Simulation summary

formula & system & theory & remark & edge a of its 16-atom cell [Å] & edge b of its 16-atom cell [Å] & edge c of its 16-atom cell [Å] \\
\hline
bulk Al$_{0.75}$Y$_{0.25}$N in the wurtzite structure & ordered alloy with zigzag chains of the rarer cation, stress-free & r2SCAN+rVV10 & not checked against measurements & 6.498 & 6.688 & 5.120 \\